Calculated properties

[LAK] Hf2Ta3Al6 in Cmmm: electronic DOS in a window of about ±0.4 eV centered on the Fermi energy = 0.450 states/eV per atom
[r2SCAN-L] Li2CaY3S6 in C2/m: electronic DOS in a window of about ±0.4 eV centered on the Fermi energy = 0.235 states/eV per atom
[vdW-DF-C09] VSe2 in P-3m1, spins alternating (10-11) planes: electronic DOS in a window of about ±0.4 eV centered on the Fermi energy = 0.689 states/eV per atom, maximum local spin moment = 0.000 μB
[SG4] Ga2Al3O8 in C2/m, -0.5% uniaxial strain along [100]: electronic DOS in a window of about ±0.4 eV centered on the Fermi energy = 0.389 states/eV per atom
[optPBE-vdW] TaCo8 in I4/mmm, no spin: electronic DOS in a window of about ±0.4 eV centered on the Fermi energy = 1.956 states/eV per atom
[r2SCAN] W2MoSiC4 in P3m1, -1% biaxial strain in the (0001) plane: electronic DOS in a window of about ±0.4 eV centered on the Fermi energy = 0.479 states/eV per atom, strain energy Es = 2.884 meV per atom, avg. in-plane stress (+ = tension) = -3.895 GPa
[vdW-DF-C09] RuCo2Ni2Si10 in R3m: electronic DOS in a window of about ±0.4 eV centered on the Fermi energy = 0.275 states/eV per atom
[LDA] LaCuN3 in R-3m: electronic DOS in a window of about ±0.4 eV centered on the Fermi energy = 0.704 states/eV per atom
[PBEsol] ZrAuSn in Pnma, on the lattice of ZrCuSn: electronic DOS in a window of about ±0.4 eV centered on the Fermi energy = 0.406 states/eV per atom
[r2SCAN+D3(BJ)] TaZr2Ru4Ge2Si2 in Immm: electronic DOS in a window of about ±0.4 eV centered on the Fermi energy = 0.497 states/eV per atom
[BEEF-vdW] Sc4CSeS2 in Cmmm: electronic DOS in a window of about ±0.4 eV centered on the Fermi energy = 0.345 states/eV per atom
[vdW-DF2] ordered Ta0.5Nb0.5Mo6 in R-3, +1.5% biaxial strain in the (0001) plane: electronic DOS in a window of about ±0.4 eV centered on the Fermi energy = 0.596 states/eV per atom
[r2SCAN] Ge3Bi2Te6 in R3m, +1.5% uniaxial strain along [11-20]: electronic DOS in a window of about ±0.4 eV centered on the Fermi energy = 0.223 states/eV per atom
[PBEsol] Ni6Al5Si in Cmmm: electronic DOS in a window of about ±0.4 eV centered on the Fermi energy = 0.389 states/eV per atom
[HSE06+D3(BJ)] SnPt4S7Se3 in P3m1, at 3 GPa: electronic DOS in a window of about ±0.4 eV centered on the Fermi energy = 0.050 states/eV per atom
[rVV10] C10H6Cl2AuI4N2 in P-1, -3% biaxial strain in the (001) plane, other dimensions held: electronic DOS in a window of about ±0.4 eV centered on the Fermi energy = 0.113 states/eV per atom
[HSE06] CGe13Si2 in P3m1, +2% biaxial strain in the (0001) plane, other dimensions held: electronic DOS in a window of about ±0.4 eV centered on the Fermi energy = 0.043 states/eV per atom
[PBEsol] Ba4Sr6CoPd in Pmmm: electronic DOS in a window of about ±0.4 eV centered on the Fermi energy = 1.292 states/eV per atom, DOS spin polarization near EF = -17.73 %, maximum local spin moment = 0.703 μB
[r2SCAN] Au3Ag4Zn2In3 in P3m1: electronic DOS in a window of about ±0.4 eV centered on the Fermi energy = 0.263 states/eV per atom
[r2SCAN] ZrTiTa12W2 in Fm-3, +2% uniaxial strain along [110]: electronic DOS in a window of about ±0.4 eV centered on the Fermi energy = 0.905 states/eV per atom, strain energy Es = 3.117 meV per atom, stress along the uniaxial loading direction (positive for tension) = 2.755 GPa
[HSE06] Hf5TiRh8In2 in P2/m, -1.2% biaxial strain in the (100) plane: electronic DOS in a window of about ±0.4 eV centered on the Fermi energy = 0.502 states/eV per atom
[r2SCAN] Mn2CoPd9 in I4/mmm, I4/mmm order with 67% unlike pairs: electronic DOS in a window of about ±0.4 eV centered on the Fermi energy = 0.776 states/eV per atom, DOS spin polarization near EF = -29.46 %, maximum local spin moment = 4.095 μB
[PBEsol] Ba4CuPdSi6 in Fmm2: electronic DOS in a window of about ±0.4 eV centered on the Fermi energy = 0.485 states/eV per atom, Hill shear modulus = 34.48 GPa, Young's modulus (Voigt–Reuss–Hill average) = 87.15 GPa, Poisson's ratio (Voigt–Reuss–Hill average) = 0.264, speed of sound (longitudinal, polycrystalline) = 4.638 km s⁻¹, isotropic aggregate VS = 2.627 km s⁻¹
[r2SCAN] FePd8 in I4/mmm, spins ferromagnetic: electronic DOS in a window of about ±0.4 eV centered on the Fermi energy = 0.857 states/eV per atom, DOS spin polarization near EF = -34.45 %, maximum local spin moment = 3.544 μB